Calculations on the band of the Si-O stretch of O bonded to Hf and Si (mixed with the Si-O stretch of OH bonded to Si; motion of the slab's own bonds; the higher in wavenumber of 2 such; one mode per cell) at the reacting site after the step O-H* + O-Hf(C5H5)(NMe2)2* → (O)2Hf(C5H5)(NMe2)* + HNMe2 (earlier: HfCp(NMe2)3 binds at O-H and loses NMe2 as HNMe2) on a-SiO2 (4.1 OH/nm²) (computational cell 1.5 nm² in area) with rev-vdW-DF2 (remark: one small patch, and a learned potential made the glass; the product may have lower forms) yield a mean bond distance of the stretching bonds of 1.630 Å.
Calculations on the MoHO2Br adsorbate on Mo(110) with rev-vdW-DF2 (remark: this method missed its lab check; some starts fell apart, so it may be short-lived) yield a ΔE_f [Mo(s), HBr(g), H2O(g), H2(g) reference] of -4.46 eV.
With RPBE, we obtain for a single Ru atom adsorbed on Co(0001) with 1/4 of the top-layer Co atoms replaced by Ru (remark: the added element's arrangement is assumed) a nearest Co neighbor distance in the transition-state geometry of the most favorable hop of 2.28 Å, a transition-state height above the clean surface's topmost atom, for the lowest-barrier hop of 1.80 Å, a net atomic charge from Bader analysis at the saddle of the easiest hop of -0.04 e and a size of the adatom's Hirshfeld spin moment at the activated state of the easiest hop of 1.73 μ_B.
Calculations on the aqueous cleavage of the Si-O bond of Si(CH(CH3)2)(OH)2-OSiH3 (a cluster model of a low-k film or a silane's monolayer) by water (helped by H3PO4) (associative pathway, 3 additional explicit waters, etchant concentration 1 mol/L) with ωB97M-V/SMD//B3LYP-D4 (remark: this method missed its lab check; the change with temperature is unreliable) yield a free energy of activation ΔG_act (80 °C, max. rise from reactants or any prior minimum) of 113.1 kJ/mol, a log10(k_Eyring/s⁻¹) per bond at 80 °C with 1 mol/L etchant of -3.9, a free energy of activation ΔG_act (160 °C, max. rise from reactants or any prior minimum) of 131.8 kJ/mol and a log10(k_Eyring/s⁻¹) per bond at 160 °C with 1 mol/L etchant of -2.9.
With r2SCAN meta-GGA, we obtain for P on Si's site next to interstitial H in HfSiO4 (I41/amd) (charge 0, Cs symmetry, atom: the defect's H, with 1 P as neighbours) an Einstein frequency along the stiffest axis (all other atoms fixed) of 2590 cm^-1, a single-atom vibrational frequency along the axis of intermediate stiffness with all other atoms frozen of 1497 cm^-1 and a lowest principal Einstein frequency of the atom with the rest of the lattice held fixed of 1052 cm^-1.
Calculations on B_{Ge} in zinc-blende SiGe (ordered alloy, q = -1, T_d) with RPBE at r2SCAN's lattice yield a mean bond length d_B–Si from the defect B to its 4 nearest Si atoms (64-atom host supercell, 1×1×1 k-mesh) of 2.088 Å.
Calculations on a Ga atom (bonded to 4 O; to 5 O without the defect; 2.38 Å from the defect) at an O vacancy (charge 0; the missing O was bonded to 3 Ga; nearest metals Ga at 1.6 Å, Ga at 1.8 Å, Ga at 2.4 Å, Zn at 2.7 Å and Ga at 3.5 Å) in amorphous In-Ga-Zn oxide (In:Ga:Zn = 1:2:1) with r2SCAN meta-GGA (remark: such values missed their lab check; a learned potential made the glass; the sign means little, as η is near 1) yield a ⁷¹Ga QCC (C_Q) of -19.4 MHz and a η_Q of 0.95.
With HSE06 hybrid DFT, we obtain for Pt_ad on free-standing ML β-As (remark: depends on the cell's size; the same atoms are lower as another defect; such values missed their lab check) a (+/0) donor level above the valence band of -0.09 eV, a (+/0) donor level below the conduction band of 2.36 eV and a position of the +1/0 defect transition level relative to E_vac of -5.95 eV.